DFT results

r2SCAN with HSE06 band edges gives a hydrogen interstitial defect (H_i) in Cu2CdGeTeS3 [Cm] a zero phonon line (hole capture at charge 0) of 0.86 eV, a relaxation energy (hole capture at charge 0) of 0.43 eV, an emission peak if radiative (hole capture at charge 0) of 0.43 eV and an emission width at 300 K (hole capture at charge 0) of 0.36 eV.
HSE06 gives fluorine incorporated on the oxygen sublattice (F_O) in lithium tantalum niobium oxide Li4TaNb3O12 [R3] (Wyckoff position 9b at (0.01, 0.38, 0.47)) (remark: further charges may be stable) a transition level above valence band (+1/0) of 4.31 eV and a transition level below conduction band (+1/0) of 0.79 eV.
r2SCAN+rVV10 with HSE06 band edges gives the indium vacancy (V_In) in silver indium gallium telluride Ag2InGaTe4 [I-4] (at the allowed chemical potentials that minimize its formation energy) (remark: further charges may be stable) a formation energy with Fermi level at valence band top (charge 0) of 2.03 eV, a formation energy with Fermi level at valence band top (charge -1) of 2.21 eV, a formation energy with Fermi level at valence band top (charge -2) of 2.69 eV and a formation energy with Fermi level at valence band top (charge -3) of 3.33 eV.
r2SCAN gives strontium incorporated on the hafnium sublattice adjacent to aluminum incorporated on the hafnium sublattice (Sr_Hf–Al_Hf) in polar orthorhombic HfO2 [Pca21] (remark: the host may rearrange around Al_Hf–Sr_Hf(+3); the host may rearrange around Al_Hf–Sr_Hf(0)) a transition level above valence band (+3/0) of -0.25 eV.
PBE0 gives the aluminum vacancy adjacent to calcium incorporated on the lanthanum sublattice (V_Al–Ca_La) in rhombohedral LaAlO3 (remark: the host may rearrange around Ca_La–v_Al(0); the host may rearrange around v_Al(+1)) a binding energy (positive if they attract) (Ca_La(-1) + v_Al(+1) → Ca_La–v_Al(0)) of 1.32 eV.
r2SCAN gives the (101) facet of aluminum molybdenum oxide Al2MoO6 [P42/mnm] (O-terminated, with Al, O, O and Mo beneath) a tensile surface stress averaged over directions of -2.5 N/m.
r2SCAN+rVV10 gives the cobalt palladium telluride CoPdTe4 [P2/m] a layer spacing in the crystal of 5.30 Å and a shortest contact between layers of 3.32 Å.
r2SCAN with HSE06 band edges gives niobium incorporated on the uranium sublattice (Nb_U) in double perovskite Sr2MgUO6 a transition level above valence band (0/-1) of 1.05 eV and a transition level below conduction band (0/-1) of 2.98 eV.
HSE06 gives the hafnium vacancy adjacent to fluorine incorporated on the oxygen sublattice (V_Hf–F_O) in HfSiO4 [I41/amd] (remark: the host may rearrange around F_O–v_Hf(+1)) a metastable transition level above valence band (+1/0) of 1.52 eV and a metastable transition level below conduction band (+1/0) of 5.72 eV.
r2SCAN+rVV10 with HSE06 band edges predicts that zinc incorporated on the copper sublattice (Zn_Cu) in Cu2MgGeTe4 [I-42m] (at the allowed chemical potentials that minimize its formation energy) has a formation energy with Fermi level at valence band top (charge +1) of -0.05 eV and a formation energy with Fermi level at valence band top (charge 0) of 0.80 eV.
r2SCAN with HSE06 band edges gives La on Ca's site in Ca2HfZrO6 [P21/c] (in the growth that favours it most) (remark: further charges may be stable) a formation energy with Fermi level in mid gap of -1.64 eV.
r2SCAN predicts that BaCa(CO3)2 (10-1) [P21/m] (O-terminated, with BaCO beneath) has a surface energy of 0.6 J/m².
r2SCAN gives intermetallic Sc2Pt4GaAl (10-10) [P-3m1] (ScPt2-terminated, with ScPt2 beneath) a work function of 4.1 eV.
r2SCAN gives zinc incorporated on the gallium sublattice adjacent to sulfur incorporated on the oxygen sublattice (Zn_Ga–S_O) in monoclinic Ga2O3 (remark: S_O(+4) may not be converged; the host may rearrange around S_O(+4)) a binding energy (positive if they attract) (S_O(+4) + Zn_Ga(-1) → S_O–Zn_Ga(+3)) of 2.20 eV.
HSE06 gives the cadmium vacancy (V_Cd) in cadmium beryllium sulfide CdBeS2 [Pna21] a transition level above valence band (+2/0) of 0.89 eV, a transition level below conduction band (+2/0) of 2.70 eV, a transition level above valence band (0/-2) of 1.13 eV and a transition level below conduction band (0/-2) of 2.46 eV.
r2SCAN with HSE06 band edges predicts that the oxygen vacancy (V_O) in Sr6YRh(BO3)6 [R-3] (18f site at (0.01, 0.26, 0.19), most favorable growth conditions for the defect) (remark: further charges may be stable) has a formation energy with Fermi level at valence band top (charge +2) of -1.48 eV, a formation energy with Fermi level at valence band top (charge +1) of 0.62 eV and a formation energy with Fermi level at valence band top (charge 0) of 4.45 eV.